Simulation summary

1. MgO (magnesium monoxide), Pb-for-Mg substitution, +2 charge state, excluding phonon scattering by free carriers: PBEsol (partly with r²SCAN force constants) + T-matrix and Boltzmann transport (remark: the same calculation in r2SCAN missed its lab check on dopants that give free carriers; the defect's scattering is probably a little low) critical defect density nc for a 10% loss of lattice thermal conductivity (LTC) at room temperature 1.3e+19 per cm³, critical defect density nc for a 50% loss of lattice thermal conductivity (LTC) at room temperature 2e+20 per cm³
2. ZnTe (F-43m), F on Te's site, charge +1, F relaxed off the site, no free-carrier scattering: HSE06 (partly with r²SCAN force constants) + T-matrix and Boltzmann transport (remark: the same calculation in r2SCAN missed its lab check on dopants that give free carriers; the defect's scattering is probably a little low) critical defect density nc for a 10% loss of lattice thermal conductivity (LTC) at room temperature 3.6e+18 per cm³, critical defect density nc for a 50% loss of lattice thermal conductivity (LTC) at room temperature 5.1e+19 per cm³
3. beta-gallium sesquioxide (C2/m), W-for-Ga substitution, Ga octahedral site, q=+2, 1 unpaired e⁻, no phonon scattering by free carriers, average over directions: HSE06 (partly with r²SCAN force constants) + T-matrix and Boltzmann transport (remark: the same calculation in r2SCAN missed its lab check on dopants that give free carriers; the defect's scattering is probably a little low; leaves out scattering by the defect's spin or reorientation) critical defect density nc for a 10% loss of lattice thermal conductivity (LTC) at room temperature 3.7e+19 per cm³, critical defect density nc for a 50% loss of lattice thermal conductivity (LTC) at room temperature 6.8e+20 per cm³
4. GaAs (gallium monoarsenide), Sn-for-As substitution, +1 charge state with 2 unpaired e⁻, excluding scattering by free carriers: HSE06 (partly with r²SCAN force constants) + T-matrix and Boltzmann transport (remark: the same calculation in r2SCAN missed its lab check on dopants that give free carriers; the defect's scattering is probably a little low; leaves out scattering by the defect's spin or reorientation; rough, as its electronic state depends on the k-points) critical defect density nc for a 10% loss of lattice thermal conductivity (LTC) at room temperature 7.9e+18 per cm³, critical defect density nc for a 50% loss of lattice thermal conductivity (LTC) at room temperature 1.3e+20 per cm³
5. GaSb (gallium(III) antimonide), H interstitial defect, -1 charge state, excluding phonon scattering by free carriers: r²SCAN + T-matrix and Boltzmann transport (remark: this method missed its lab check on dopants that give free carriers; the defect's scattering is probably a little low) critical defect density nc for a 10% loss of lattice thermal conductivity (LTC) at room temperature 6.9e+18 per cm³, critical defect density nc for a 50% loss of lattice thermal conductivity (LTC) at room temperature 9.9e+19 per cm³
6. AlSb (aluminium antimonide), Co-for-Al substitution, -1 charge state with 3 unpaired e⁻, excluding scattering by free carriers: r²SCAN + T-matrix and Boltzmann transport (remark: this method missed its lab check on dopants that give free carriers; the defect's scattering is probably a little low; leaves out scattering by the defect's spin or reorientation) critical defect density nc for a 10% loss of lattice thermal conductivity (LTC) at room temperature 2.3e+19 per cm³, critical defect density nc for a 50% loss of lattice thermal conductivity (LTC) at room temperature 3e+20 per cm³
7. cubic diamond (carbon), substitutional Se dopant, +1 charge state with 1 unpaired e⁻, excluding scattering by free carriers: HSE06 (partly with r²SCAN force constants) + T-matrix and Boltzmann transport (remark: the same calculation in r2SCAN missed its lab check on dopants that give free carriers; leaves out scattering by the defect's spin or reorientation; from a small supercell, whose images affect the defect strongly) critical defect density nc for a 10% loss of lattice thermal conductivity (LTC) at room temperature 6.2e+17 per cm³, critical defect density nc for a 50% loss of lattice thermal conductivity (LTC) at room temperature 9.8e+18 per cm³
8. tetragonal rutile tin(IV) oxide, Cr-for-Sn substitution, charge q = 0, 2S = 2, direction-averaged: PBEsol (partly with r²SCAN force constants) + T-matrix and Boltzmann transport (remark: the same calculation in r2SCAN missed its lab check; leaves out scattering by the defect's spin or reorientation; sensitive to a small gap between the defect's levels) critical defect density nc for a 10% loss of lattice thermal conductivity (LTC) at room temperature 5.2e+19 per cm³, critical defect density nc for a 50% loss of lattice thermal conductivity (LTC) at room temperature 7.8e+20 per cm³
9. AlN (aluminium nitride), Ce-for-Al substitution, charge state 0, 1 unpaired electron, isotropic average: HSE06 (partly with r²SCAN force constants) + T-matrix and Boltzmann transport (remark: the same calculation in r2SCAN missed its lab check; leaves out scattering by the defect's spin or reorientation) critical defect density nc for a 10% loss of lattice thermal conductivity (LTC) at room temperature 1.5e+18 per cm³, critical defect density nc for a 50% loss of lattice thermal conductivity (LTC) at room temperature 3.5e+19 per cm³
10. ZnInGaO4 (IGZO) (R3m), Co-for-Zn substitution, ordered structure, charge state +1, 4 unpaired electrons, phonon-carrier scattering neglected, directionally averaged: HSE06 (partly with r²SCAN force constants) + T-matrix and Boltzmann transport (remark: the same calculation in r2SCAN missed its lab check on dopants that give free carriers; the defect's scattering is probably a little low; leaves out scattering by the defect's spin or reorientation; the change in the bonds probably reaches beyond the atoms calculated; the real, disordered material conducts heat much less well) critical defect density nc for a 10% loss of lattice thermal conductivity (LTC) at room temperature 1.1e+20 per cm³
11. InP (indium monophosphide), Al interstitial defect, +2 charge state with 1 unpaired e⁻, excluding scattering by free carriers: r²SCAN + T-matrix and Boltzmann transport (remark: this method missed its lab check on dopants that give free carriers; the defect's scattering is probably a little low; leaves out scattering by the defect's spin or reorientation) critical defect density nc for a 10% loss of lattice thermal conductivity (LTC) at room temperature 3.7e+18 per cm³, critical defect density nc for a 50% loss of lattice thermal conductivity (LTC) at room temperature 5.5e+19 per cm³
12. 3C-carborundum, Re-for-Si substitution, +1 charge state with 2 unpaired e⁻, excluding scattering by free carriers: PBEsol (partly with r²SCAN force constants) + T-matrix and Boltzmann transport (remark: the same calculation in r2SCAN missed its lab check on dopants that give free carriers; the defect's scattering is probably a little low; leaves out scattering by the defect's spin or reorientation) critical defect density nc for a 10% loss of lattice thermal conductivity (LTC) at room temperature 1.5e+18 per cm³, critical defect density nc for a 50% loss of lattice thermal conductivity (LTC) at room temperature 3.7e+19 per cm³
13. zinc-blende InAs (F-43m), Co on In's site, charge -1, 3 unpaired electrons, no free-carrier scattering: PBEsol (partly with r²SCAN force constants) + T-matrix and Boltzmann transport (remark: the same calculation in r2SCAN missed its lab check on dopants that give free carriers; the defect's scattering is probably a little low; leaves out scattering by the defect's spin or reorientation; the host's gap nearly or wholly closes in this functional) critical defect density nc for a 10% loss of lattice thermal conductivity (LTC) at room temperature 2.7e+19 per cm³, critical defect density nc for a 50% loss of lattice thermal conductivity (LTC) at room temperature 4.8e+20 per cm³
14. beta-trisilicon tetranitride, Se-for-N substitution, isotropic average, defects of charge -1 at the N(2c) site on the C3 axis, excluding scattering by free carriers: HSE06 (partly with r²SCAN force constants) + T-matrix and Boltzmann transport (remark: the same calculation in r2SCAN missed its lab check on dopants that give free carriers; the defect's scattering is probably a little low; may not be converged in the phonon mesh; this method makes the pure crystal's conductivity far too high; a defect's relative effect may be much too large) critical defect density nc for a 10% loss of lattice thermal conductivity (LTC) at room temperature 2.8e+18 per cm³, critical defect density nc for a 50% loss of lattice thermal conductivity (LTC) at room temperature 4.4e+19 per cm³
15. monoclinic hafnium(IV) oxide (P21/c), As interstitial defect, direction-averaged, defect charge +3, carrier-phonon scattering not included: HSE06 (partly with r²SCAN force constants) + T-matrix and Boltzmann transport (remark: the same calculation in r2SCAN missed its lab check on dopants that give free carriers; the defect's scattering is probably a little low; the host's anharmonic force constants fit less well than usual) critical defect density nc for a 10% loss of lattice thermal conductivity (LTC) at room temperature 2.5e+19 per cm³, critical defect density nc for a 50% loss of lattice thermal conductivity (LTC) at room temperature 4e+20 per cm³
16. Si (elemental silicon), substitutional Mo dopant, -1 charge state with 1 unpaired e⁻, excluding scattering by free carriers: HSE06 (partly with r²SCAN force constants) + T-matrix and Boltzmann transport (remark: the same calculation in r2SCAN missed its lab check on dopants that give free carriers; leaves out scattering by the defect's spin or reorientation; from a small supercell, whose images affect the defect strongly; the force constants are rough) critical defect density nc for a 10% loss of lattice thermal conductivity (LTC) at room temperature 3.3e+18 per cm³, critical defect density nc for a 50% loss of lattice thermal conductivity (LTC) at room temperature 7e+19 per cm³